Simulation summary

## Ta₄SnC₂P (112̄0) (P6̄m2), 6.5 Å thick film
WC results
work function: 4.07 eV

## YZn₄Ga₂ (1 1 0) (Cmmm), 7.7 Å thick film
DFT (r2SCAN) results
work function: 4.41 eV

## Rh₃CuGa₄ (1 0 0) (I4/mmm), 6.0 Å thick film
DFT-PBEsol results
work function: 4.72 eV

## VPtSe₄, P at the Se position (P_Se) (site 3 of 4) in a sheet, with 12.5% phosphorus
DFT-PBEsol results
work function: 4.78 eV

## TaMo2S6, neutral S vacancy (next to 2 Mo and 1 Ta) in a sheet, 27-atom cell
DFT (LDA) results
work function: 5.82 eV

## CoCu2Al2 (I4mm), (110) surface, 6.3 Å film
r2SCAN+rVV10 results
work function: 4.81 eV

## Pd5SnTe2, neutral Te-on-Pd antisite (12-fold site) in a sheet, 32-atom cell
DFT (r2SCAN) results
work function: 4.48 eV

## BaZn₂Sb₂ (1 0 0) (P4/nmm), 12.6 Å thick film
DFT (r2SCAN) results
work function: 3.69 eV

## ScHfRhCo (F-43m), (110) surface, 8.9 Å film
HISS results
work function: 4.13 eV

## Au₃O₄ (0 0 1) (P2₁/c), 8.1 Å thick film
DFT (LDA) results
work function: 7.04 eV

## CaNi₂Cu₄ (1 0 1) (I4/mmm), 11.3 Å thick film
HSE12 results
work function: 4.32 eV

## Ta₂WMn (1 1 0) (Fm3̄m), 11.1 Å thick film
HISS results
remark: doubtful
work function: 4.84 eV

## CaYPt₂, (110) slab, thickness: approx. 10 Å, indexing: ordered cell
HISS results
work function: 3.16 eV

## UPb₂ (1 0 0) (Cmmm), 4.5 Å thick film
PBEsol+SOC results
work function: 3.96 eV

## AuSn₄, (010) slab, thickness of about 12 Å, with substitution of the outermost Sn by In
DFT (r2SCAN) results
remark: doubtful
work function: 3.95 eV

## BaIrIn₂ (1 1 0) (Cmcm), 8.2 Å thick film
DFT (r2SCAN) results
work function: 3.79 eV